First-principles data

DFT-HSE06 run on CaBe(CO3)F2 (Pm, No. 6) finished: calculated energy band gap = 7.77 eV
DFT-HSE06 run on TmTiSbO6 (P312, No. 149) (remark: 4f levels left out) finished: calculated energy band gap = 4.66 eV
DFT-r2SCAN run on Ca2PF (Pnma, No. 62) finished: calculated energy band gap = 1.89 eV
DFT-HSE06 run on Cs4PdSn4 (I222) finished: calculated energy band gap = 0.99 eV
HSEsol run on ordered Ba0.2Sr0.8O (I4/m, No. 87) finished: calculated energy band gap = 3.88 eV
DFT-HSE06 run on BaSiO2(OH)2 (Fdd2, No. 43) finished: calculated energy band gap = 6.75 eV
DFT-r2SCAN run on Pd6PbTe2 (I4mm) finished: calculated energy band gap = 0.00 eV
DFT-HSE06 run on Pt2InSe3 (P-3m1, No. 164) finished: calculated energy band gap = 0.00 eV